When tetragonal RhPd5 [P4/mmm, No. 123] is calculated with DFT (r2SCAN), the lattice constant a is 2.753 Å, the lattice constant c is 11.65 Å, the density is 11.94 g/cm³, the mean distance to the nearest neighbour is 2.726 Å and the shortest distance between two atoms is 2.700 Å.
We ran DFT (r2SCAN) on CuCo2O4 [Fd-3m] and found that its lattice constant a is 8.029 Å. Experiment gives it a = 8.04 Å (spinel).
When substitutional Ir on the Hg site (IrHg) in cinnabar-type HgO (sublattice concentration 1/12) is calculated with r2SCAN+rVV10 (remark: doubtful), the lattice constant a is 3.606 Å, the lattice constant c is 8.716 Å, the mean distance from the doped site to its 2 nearest neighbours is 1.954 Å and the change in volume per atom is -0.526 %.
When substitutional Al on the Cd site (AlCd) in tetragonal CdZn2Se3 [I-4m2, No. 119] (sublattice concentration 1/5) is calculated with DFT (r2SCAN), the lattice constant a is 4.109 Å, the lattice constant c is 17.51 Å, the mean distance from the doped site to its 4 nearest neighbours is 2.435 Å and the change in volume per atom is 0.005 %.
When La4Cu4O4SSe3 [P4mm] is calculated with DFT (r2SCAN), the lattice constant a is 5.717 Å and the lattice constant c is 8.736 Å.
We ran DFT (r2SCAN) on Ti4In2C [I41/amd] and found that its lattice constant a is 4.203 Å, its lattice constant c is 25.83 Å, its density is 6.306 g/cm³, its mean distance to the nearest neighbour is 2.346 Å and its shortest distance between two atoms is 2.102 Å.
We ran hybrid DFT (HSE06) on tetragonal Ba5Au2O8 [I4/mmm, No. 139] and found that its lattice constant a is 8.651 Å, its lattice constant c is 6.988 Å, its density is 7.675 g/cm³, its mean distance to the nearest neighbour is 2.259 Å and its mean distance from Ba to its 8 nearest neighbours is 2.809 Å.
When substitutional Al on the Co site (Al_Co) in cubic CoV [Pm-3m, No. 221] (sublattice concentration 1/16) is calculated with DFT (r2SCAN), the lattice constant a is 2.900 Å, the mean distance from the doped site to its 8 nearest neighbours is 2.585 Å and the change in volume per atom is 1.125 %.